According to r2SCAN, Cu4Au3Al (space group P4/mmm) has a formation energy of -0.12 eV/atom.

According to r2SCAN, LaMg3P3 (space group R-3) has an elastic stiffness constant C15 of -5.0 GPa.

According to r2SCAN, tetragonal intermetallic Sr2Au3ZnIn4 (space group P-4m2) has a 5d orbital population per Au atom (occupied states) of 9.7, a gold 5d band centre (filled states only, Fermi level at zero) of -4.84 eV, a 3d orbital population per Zn atom (occupied states) of 10, a zinc 3d band centre (filled states only, Fermi level at zero) of -7.46 eV, a 5s orbital population per In atom (occupied states) of 1.4 and an indium 5s band centre (filled states only, Fermi level at zero) of -5.57 eV.

According to r2SCAN+rVV10, tetragonal Au2CdAt4 (space group I-42m) has a distance between the nearest gold and astatine atoms of 2.86 Å and a distance between the nearest cadmium and astatine atoms of 2.91 Å.

At the r2SCAN+U level, Na3CeBr6 (space group R3) shows a net magnetization of 0.10 μB per atom.

According to r2SCAN, hilgardite-type Eu2B5O9Br has a 5d orbital population per Eu atom (occupied states) of 0.8, a europium 5d band centre (filled states only, valence band top at zero) of -6.44 eV, a 4f orbital population per Eu atom (occupied states) of 7.0, a europium 4f band centre (filled states only, valence band top at zero) of -0.14 eV, a 2p orbital population per B atom (occupied states) of 1.0 and a boron 2p band centre (filled states only, valence band top at zero) of -9.41 eV.

At the r2SCAN+U shifted to the HSE06 gap level, Sr2FeMoO6 (space group P21/c) shows a refractive index at 589 nm normal to the ab plane of 1.36, an a-axis refractive index at 589 nm of 1.95 and a RI at 589 nm (along b) of 1.98.

According to r2SCAN, hexagonal vanadium molybdenum gallium carbide (VMoGaC) (space group P-6m2) has a rigidity modulus of 123 GPa, a modulus of elasticity of 305 GPa, a Poisson's ratio of 0.24, a density of 7.59 g/cc, a bulk modulus (K) of 197 GPa and a universal anisotropic index of 0.27.

According to r2SCAN + spin-orbit coupling, triclinic Rb2MoAs2O9 (space group P-1) has a valence-band spin-splitting energy of 0.00 meV, a valence-band spin-splitting coefficient α of 0.00 eV Å, a spin splitting of the conduction band of 0.00 meV and a linear spin-splitting coefficient of the conduction band of 0.00 eV Å.

At the r2SCAN level, tetragonal intermetallic NiPd6Zn (space group P4/mmm) (remark: metallic, and in good metals electrons carry most of the heat) shows a B/G of 3.57, a longitudinal sound velocity vL of 4.67 km s⁻¹, a transverse wave speed cT of 2.11 km s⁻¹, a mean acoustic wave velocity of 2.38 km s⁻¹, a ΘD of 292 K and an amorphous limit of the lattice thermal conductivity of 0.84 W/m-K.

According to r2SCAN+rVV10, monoclinic RbKGeS3 (space group C2/m) has a theoretical minimum direct energy gap of 2.61 eV.

At the r2SCAN level, orthorhombic CuGe3P4 (space group Pmn21) shows an ε2^inter(3 eV) of 13 and an ε2^inter(5 eV) of 14.

At the r2SCAN level, La6ScMg5 (space group Cmmm) shows a La 5d projected DOS at the Fermi level (states/eV per La atom) of 1.47, a La 4f projected DOS at the Fermi level (states/eV per La atom) of 0.12 and a Sc 3d projected DOS at the Fermi level (states/eV per Sc atom) of 0.88.

At the r2SCAN level, La2GaAl3 (space group Fmmm) shows an elastic stiffness constant C11 of 154 GPa, an elastic stiffness constant C12 of 33.9 GPa, an elastic stiffness constant C13 of 38.5 GPa, an elastic stiffness constant C22 of 92.1 GPa, an elastic stiffness constant C23 of 34.1 GPa and an elastic stiffness constant C33 of 155 GPa.

At the r2SCAN level, tetragonal tantalum nickel silicide (Ta4NiSi) (space group P4/mcc) shows a rigidity modulus of 134 GPa, a modulus of elasticity of 337 GPa, a Poisson's ratio of 0.25, a density of 14.2 g/cc, a bulk modulus (K) of 228 GPa and a universal anisotropic index of 0.02.

According to r2SCAN, tetragonal intermetallic YRu2Ga2 (space group I4/mmm) has a bare plasma frequency ωpl of 4.32 eV, a Fermi-surface rms average of vF of 5.24 ×10⁵ m/s, a figure of merit ρ0λ of 14.7 ×10⁻¹⁶ Ω m², a minimum plasma frequency of 1.90 eV, a maximum Drude plasma frequency of 5.11 eV and a best-axis ρλ of 10.5 ×10⁻¹⁶ Ω m².